Simulation summary

When C8H5NO4 (Pna21, no. 33) is calculated with r2SCAN+rVV10, the average QTAIM atomic volume of C is 9.6 Å3, the average QTAIM atomic volume of H is 5.6 Å3, the average QTAIM atomic volume of O is 16.1 Å3 and the average QTAIM atomic volume of N is 7.4 Å3.
When MoLiFr2I6 (Fm-3m, no. 225) is calculated with r2SCAN+U+rVV10, the average QTAIM atomic volume of Fr is 43.6 Å3, the average QTAIM atomic volume of Li is 4.3 Å3, the average QTAIM atomic volume of Mo is 16.9 Å3 and the average QTAIM atomic volume of I is 47.6 Å3.
When Ga2RbCsBr8 (R-3, no. 148) is calculated with r2SCAN+rVV10, the average QTAIM atomic volume of Cs is 39.5 Å3, the average QTAIM atomic volume of Rb is 30.6 Å3, the average QTAIM atomic volume of Ga is 12.6 Å3 and the average QTAIM atomic volume of Br is 42.0 Å3.
We ran r2SCAN meta-GGA on ZnNiY3 (Fmmm, no. 69) and found that its average QTAIM atomic volume of Y is 19.2 Å3, its average QTAIM atomic volume of Ni is 28.2 Å3 and its average QTAIM atomic volume of Zn is 30.3 Å3.
We ran r2SCAN meta-GGA on V12MnSi3 (Pmmm) and found that its average QTAIM atomic volume of V is 11.3 Å3, its average QTAIM atomic volume of Mn is 15.6 Å3 and its average QTAIM atomic volume of Si is 17.6 Å3.
We ran r2SCAN+rVV10 on Ga2HgTeS3 (P1, no. 1) and found that its average QTAIM atomic volume of Hg is 25.5 Å3, its average QTAIM atomic volume of Ga is 13.8 Å3, its average QTAIM atomic volume of Te is 35.8 Å3 and its average QTAIM atomic volume of S is 28.3 Å3.
We ran r2SCAN+rVV10 on Bi3Sr10Sb3 (P-62m, no. 189) and found that its average QTAIM atomic volume of Sr is 23.5 Å3, its average QTAIM atomic volume of Bi is 57.3 Å3 and its average QTAIM atomic volume of Sb is 56.2 Å3.
When Sc3IrAg (Cmcm) is calculated with r2SCAN meta-GGA, the average QTAIM atomic volume of Sc is 13.3 Å3, the average QTAIM atomic volume of Ir is 31.2 Å3 and the average QTAIM atomic volume of Ag is 24.3 Å3.
We ran r2SCAN meta-GGA on PtEu2BaO5 (P-4b2, no. 117) and found that its average QTAIM atomic volume of Ba is 22.6 Å3, its average QTAIM atomic volume of Eu is 14.7 Å3, its average QTAIM atomic volume of Pt is 18.0 Å3 and its average QTAIM atomic volume of O is 12.5 Å3.
When LaBO3 (Pnma) is calculated with r2SCAN meta-GGA, the average QTAIM atomic volume of La is 17.9 Å3, the average QTAIM atomic volume of B is 1.5 Å3 and the average QTAIM atomic volume of O is 14.2 Å3.
We ran r2SCAN+rVV10 on C4H7LiO2 (P21/c, no. 14) and found that its average QTAIM atomic volume of Li is 3.0 Å3, its average QTAIM atomic volume of H is 7.3 Å3, its average QTAIM atomic volume of C is 8.0 Å3 and its average QTAIM atomic volume of O is 16.7 Å3.
We ran r2SCAN meta-GGA on Ag4La5 (C2/m, no. 12) and found that its average QTAIM atomic volume of La is 29.5 Å3 and its average QTAIM atomic volume of Ag is 31.3 Å3.